DFT results

Formula, Case, Method, Remark, d_min(Cu_molecule–H_inhibitor) [Å], Precursor Cu height above the top non-hydrogen atom of the undisturbed layer [Å], net molecular charge in the adsorbed state (Bader partitioning) [e]
bare TiN(100) surface, "bis(1-dimethylamino-2-propoxo)copper adsorbed on a full inhibitor layer of aniline (bound by aniline → C6H6N* + ½ H2; 4.5 per nm²), less one molecule per cell,, 1.78 nm² cell", r²SCAN+rVV10, its electronic state is in doubt, 2.49, 2.5, 0.01